Computed values

formula; symmetry; system; functional; remark; result; measured
TiZrBa2O6; P4/mmm; -1.5% isotropic strain within the (110) plane; SevenNet-0+D3(BJ) (machine-learned potential); -; atomic volume 13.7 A^3/atom; -
rock-salt carborundum; Fm-3m; +2% isotropic strain within the (001) plane; non-SCC DFTB (tight binding); -; softest optical mode frequency at q = 0 (negative if unstable) 742.6 1/cm; -
CuRu; P3m1; -; MACE-MPA-0 (machine-learned potential); -; "Voigt–Reuss–Hill shear modulus 82.97 GPa; VRH Young's modulus 218.8 GPa; elastic stiffness constant C11 343.2 GPa; elastic stiffness constant C12 170.2 GPa; elastic stiffness constant C13 123.4 GPa; elastic stiffness constant C33 302.2 GPa"; -
Sn6Cu2Ag3Co; P-3m1; uniaxially strained by +1% along [11-20]; DFT-PBEsol; -; "cell parameter a 4.141 Å; c 15.99 Å; volumetric mass density 8.477 g/cc; mean nearest-neighbor separation 2.637 Å; minimum distance from Cu to its nearest neighbors 2.435 Å; maximum first-shell bond length around copper 2.751 Å"; -
Re2Se3S; -; ultrathin sheet; hybrid DFT (HSE06); -; calculated band-gap energy 2.01 eV; -
CaCsIBr2; P4/mmm; -; PET-OMAD-S (machine-learned potential); -; heat of formation -1.98 eV atom⁻¹; -
AgMo2KC2; P-6m2; -; SevenNet-l3i5 (machine-learned potential); -; atomic volume 16.2 A^3/atom; -
GaAg2Li; Fm-3m; at the lattice parameters of LiAg2Al; DFT-PBEsol; -; "DOS within ~0.2 eV of E_F 0.266 states/eV per atom; average v_F 12.33 10⁵ m/s"; -
Ni9Fe2Mn; P4/mmm; +1% isotropic strain within the (001) plane; DFT-PBEsol; -; calculated band-gap energy 0.00 eV; -
1:2 ordered perovskite barium magnesium niobium oxide; -; uniaxially strained by -3.6% along [0001]; DFT-PBEsol; -; "harmonic mean of the directional hole effective masses 1.261 m₀; energy difference ΔE with respect to the unstrained lattice 14.25 meV/atom; uniaxial stress σ (positive in tension) -9.383 GPa"; -
Zn3Mg2O5; Imm2; +3% isotropic strain within the (010) plane; DFT (r2SCAN); -; "cell parameter a 3.325 Å; lattice parameter b 15.70 Å; c 4.694 Å; volumetric mass density 4.400 g/cc; mean nearest-neighbor separation 1.988 Å; minimum distance from Mg to its nearest neighbors 1.985 Å"; -
InAg3S2; Ibam; -; DFT (LDA); -; harmonic mean of the directional hole effective masses 0.176 m₀; -
rhombohedral bismuth iron oxide; R3c; uniaxially strained by -1% along [11-20]; DFT-PBE; not the ground state; "cell parameter a 5.579 Å; c 13.90 Å; volumetric mass density 8.385 g/cc; mean nearest-neighbor separation 2.055 Å; minimum distance from Bi to its nearest neighbors 2.350 Å; maximum first-shell bond length around bismuth 2.490 Å"; "unstrained BiFeO3 (R3c): density = 8.37 g/cm³; unstrained BiFeO3 (rhombohedral, R3c): a = 5.563, c = 13.829 Å (ceramic, X-ray diffraction)"
InScAlN3; P3m1; -; PBE0; -; calculated lowest direct bandgap 3.090 eV; -
AgH4YO4; P2/m; -; MACE-MPA-0+D3(BJ) (machine-learned potential); -; atomic volume 10.6 A^3/atom; -
Sn3C2Ge; P3m1; -2.4% isotropic strain within the (0001) plane; revTPSS; doubtful; DOS within ~0.4 eV of E_F 0.278 states/eV per atom; -